First-principles data

## the gas-phase dissociation YCl3(CO) → YCl2(CO) + Cl
ωB97M-V//ωB97X-D3(BJ) results
remark: not checked against measurements
bond dissociation energy at 0 K: 5.13 eV

## Pca2₁ ZrO2 with 6.25% Ti on the cation sites, Zr30Ti2O64 SQS supercell, one configuration, matched to the polar phase's (111) plane at -1% biaxial strain, own lowest-energy orientation
r2SCAN+rVV10 results
remark: not checked against measurements
energy relative to the polar orthorhombic Pca2_1 film: 0.0 meV per formula unit